Calculated properties

formula, symmetry, system, method, remark, result
Rb2PbTe2, Ibam, "neutral Rb vacancy, 30-atom cell", PBEsol, doubtful, total spin moment per cell 0.450 μB; largest on-site spin moment 0.050 μB
AuGeTe4, -, "(100) film, about 10 Å thick (on the ordered crystal's own axes), with S for the outermost Te", optB88-vdW, -, E_vac − EF 5.99 eV
Cd2SeTe, Pm, "neutral Te vacancy (site 1 of 3), 24-atom cell, from the pure elements", PBEsol, -, defect formation enthalpy ΔHf 2.45 eV
tetragonal ordered Zr0.25Ti0.75Pd3, "P4/mmm, no. 123", -, mBEEF, "doubtful: the average over energy may be far from the value at the Fermi level itself, and can even change the other way", "near-Fermi-level density of states (DOS, window half-width ≈ 0.4 eV) 0.681 states/eV per atom"
monoclinic NbTiHf2Si8, "Pm, no. 6", "Sc_Hf (site 1 of 2), sublattice concentration 1/4", PBEsol, -, "near-Fermi-level density of states (DOS, window half-width ≈ 0.4 eV) 0.327 states/eV per atom"
triclinic ordered Mg4.5Cd0.5Au3, "P1, no. 1", middle dopant pair, HSE06, doubtful, "near-Fermi-level density of states (DOS, window half-width ≈ 0.4 eV) 0.282 states/eV per atom"
monoclinic ordered Ag4Al1.5Ga1.5, "Pm, no. 6", -, r2SCAN, -, "near-Fermi-level density of states (DOS, window half-width ≈ 0.4 eV) 0.273 states/eV per atom; energy of mixing ΔE_mix (reference states: Ag4Al3 and Ag4Ga3, both in space group R3m) 3.454 meV atom⁻¹"
cubic CrNaF6, "Fm-3m, no. 225", "Sr_Na, sublattice concentration 1/4", r2SCAN+rVV10, -, near-EF spin polarization 100 %; total spin moment per cell 5 μB; largest on-site spin moment 1.226 μB
ScHfP2, I41/amd, "(110) surface, 3.7 Å film", HSE06, -, E_vac − EF 3.58 eV
monoclinic Ni3PdCo2, "C2/m, no. 12", "(010) surface, 11.4 Å thick film", r2SCAN, -, near-EF spin polarization -69.08 %; largest on-site spin moment 2.173 μB
hexagonal Au2Sb, "P6_3/mmc, no. 194", "(11-20) surface, 10.4 Å thick film", r2SCAN+SOC, -, calculated band-gap energy 0.00 eV
orthorhombic BiAsSe, "Pnma, no. 62", "(110) surface, 8.7 Å thick film", HSE06, -, calculated band-gap energy 1.36 eV
tetragonal Sn6Ru4Y, "I-42m, no. 121", "Si_Sn (site 1 of 2), sublattice concentration 1/18", HSE06, -, "near-Fermi-level density of states (DOS, window half-width ≈ 0.4 eV) 0.424 states/eV per atom"
cubic MgBaGe, "P2_13, no. 198", "(110) surface, 5.1 Å thick film", HSE12s, -, CBM depth below vacuum 1.86 eV
orthorhombic PdCrAs, "Pnma, no. 62", "(010) surface, 5.7 Å thick film", r2SCAN, -, E_vac − EF 4.62 eV
monoclinic Cu6PdPt5, "P2/m, no. 10", -, LDA, -, "near-Fermi-level density of states (DOS, window half-width ≈ 0.4 eV) 1.037 states/eV per atom"